Al4Sb3As in No. 215, bismuth on the aluminum site, an ordered alloy by DD-RSH-CAM => q_min (lowest stable charge state) 0.00 e
luzonite Ga3AlAs4 in No. 215, tantalum on the gallium site, an ordered alloy by r2SCAN with HSE06 band edges => q_min (lowest stable charge state) 0.00 e
rhombohedral BaTiO3 in R3m, Ag on Ti's site by DD-RSH-CAM => q_min (lowest stable charge state) -3 e
2H-molybdenum(IV) telluride in No. 194, beryllium on the molybdenum site by hybrid DFT (HSE06) => q_min (lowest stable charge state) -2 e
monoclinic zirconium oxide in No. 14, rhenium on the zirconium site by hybrid DFT (HSE06) => q_min (lowest stable charge state) -3 e
InAl3P4 in No. 215, barium on the indium site, an ordered alloy by DD-RSH-CAM (remark: a further charge may be stable; this method missed its lab check) => q_min (lowest stable charge state) -1 e
3R-molybdenum(IV) sulfide, platinum on the molybdenum site by r2SCAN+rVV10 with HSE06 band edges (remark: a charge may not be stable) => q_min (lowest stable charge state) -2 e
InAlP2 in No. 115, molybdenum at an interstitial site by DD-RSH-CAM (remark: a lower state may be missing; this method missed its lab check) => q_min (lowest stable charge state) 0.00 e
HfZrO4 in P21, Ce on Zr's site, an ordered alloy by hybrid DFT (HSE06) (remark: a charge may not be stable; the carriers may be the host's own; a further charge may be stable; not checked against measurements) => q_min (lowest stable charge state) -2 e
MgZnSe2 in No. 115, titanium at an interstitial site, an ordered alloy by hybrid DFT (HSE06) (remark: a lower state may be missing; a further charge may be stable; this method missed its lab check) => q_min (lowest stable charge state) 0.00 e
magnesium aluminum oxide spinel in No. 227, antimony on the aluminum site by r2SCAN with HSE06 band edges (remark: a charge may not be stable) => q_min (lowest stable charge state) -4 e
rutile GeO2 in P42/mnm, interstitial Fe by r2SCAN with HSE06 band edges (remark: a lower state may be missing; a further charge may be stable) => q_min (lowest stable charge state) 0.00 e